Calculated properties

trigonal Co1 Cu1 Ga3 (P3m1, no. 156) by SevenNet-0 (machine-learned potential) -> elastic constant C44 21.21 GPa, Poisson's ratio (Hill average) 0.388, longitudinal speed of sound in a polycrystal 4.362 km/s, transverse speed of sound in a polycrystal 1.864 km/s, elastic Debye temperature 257.4 K
rhombohedral Cd1 Hg2 Ni1 Pb2 (R-3m, no. 166) by MACE-MPA-0 (machine-learned potential) -> elastic constant C44 12.06 GPa
rhombohedral As1 Ga5 N2 P2 (R3m, no. 160) by PET-OMAD-S (machine-learned potential) -> elastic constant C44 45.24 GPa, Poisson's ratio (Hill average) 0.289, Vickers hardness (empirical estimate) 7.164 GPa
Fe3Co2Ni (P-3m1) by MEAM (force field) -> elastic constant C44 57.45 GPa, Poisson's ratio (Hill average) 0.355, longitudinal speed of sound in a polycrystal 5.938 km/s, transverse speed of sound in a polycrystal 2.812 km/s, elastic Debye temperature 415.7 K
In2GaSb3 (I-4m2) by DFT (PBE) -> elastic constant C44 26.59 GPa, Poisson's ratio (Hill average) 0.272, Vickers hardness (empirical estimate) 3.156 GPa, longitudinal speed of sound in a polycrystal 3.528 km/s, transverse speed of sound in a polycrystal 1.975 km/s, elastic Debye temperature 201.4 K
hexagonal Ga1 Ru3 (P6<sub>3</sub>/mmc, no. 194) by SevenNet-l3i5 (machine-learned potential) -> elastic constant C44 6.91 GPa, Poisson's ratio (Hill average) 0.479, longitudinal speed of sound in a polycrystal 4.946 km/s, transverse speed of sound in a polycrystal 0.992 km/s, elastic Debye temperature 139.7 K
LiNbO3-type LiTaO<sub>3</sub> by PET-OMat-S (machine-learned potential) -> elastic constant C44 89.02 GPa, Poisson's ratio (Hill average) 0.220, longitudinal speed of sound in a polycrystal 5.715 km/s, transverse speed of sound in a polycrystal 3.426 km/s, elastic Debye temperature 510.2 K [experimental value: C44 = 96.8 GPa (single crystal, 298 K, constant field), Poisson's ratio = 0.207 (trigonal, 298 K, Hill average of single-crystal elastic constants), longitudinal speed of sound = 6.19 km/s, transverse speed of sound = 3.514 km/s (trigonal, 298 K, Hill average of measured adiabatic single-crystal elastic constants), Debye temperature = 452 K (diffraction, tantalum-rich crystal, X-ray Debye-Waller factor)]
rhombohedral Bi1 Sb3 Se6 (R3m, no. 160) by PET-MAD-S 1.6+D3(BJ) (machine-learned potential) -> elastic constant C44 23.12 GPa
tetragonal As2 In5 P2 Sb1 (I-4m2, no. 119) by DFT (PBEsol) (remark: doubtful) -> elastic constant C44 34.20 GPa, Poisson's ratio (Hill average) 0.301, Vickers hardness (empirical estimate) 3.888 GPa, longitudinal speed of sound in a polycrystal 4.121 km/s, transverse speed of sound in a polycrystal 2.197 km/s, elastic Debye temperature 239.9 K
trigonal Cd3 Mg3 Se1 Te5 (P3m1, no. 156) by MACE-MPA-0 (machine-learned potential) -> elastic constant C44 10.07 GPa
rhombohedral Ge1 O12 Si1 Sn2 Zn4 (R3, no. 146) by rigid-ion Morse (force field) -> elastic constant C44 96.32 GPa, highest zone-centre vibration of the computed cell 851.9 cm⁻¹, Poisson's ratio (Hill average) 0.295, longitudinal speed of sound in a polycrystal 7.310 km/s, transverse speed of sound in a polycrystal 3.944 km/s, elastic Debye temperature 607.6 K
trigonal N2 Si1 Zn1 (P3m1, no. 156) by PET-MAD-S 1.6+D3(BJ) (machine-learned potential) -> elastic constant C44 83.27 GPa
tetragonal B2 La1 Rh6 Y1 (P4/mmm, no. 123) by SevenNet-l3i5 (machine-learned potential) -> elastic constant C44 25.68 GPa
rhombohedral Ag2 Nb1 O6 Ta1 (R3, no. 146) by r2SCAN meta-GGA -> elastic constant C44 32.20 GPa, highest zone-centre vibration of the computed cell 907.6 cm⁻¹, Poisson's ratio (Hill average) 0.376, longitudinal speed of sound in a polycrystal 5.265 km/s, transverse speed of sound in a polycrystal 2.350 km/s, elastic Debye temperature 343.1 K
tetragonal Co3 Cu3 Pt2 (P-4m2, no. 115) by MACE-MPA-0 (machine-learned potential) -> elastic constant C44 100.3 GPa
tetragonal Ge1 Hf2 O8 Si1 (I-4, no. 82) by MACE-MPA-0 (machine-learned potential) -> elastic constant C44 76.52 GPa, Poisson's ratio (Hill average) 0.311, longitudinal speed of sound in a polycrystal 6.669 km/s, transverse speed of sound in a polycrystal 3.494 km/s, elastic Debye temperature 535.5 K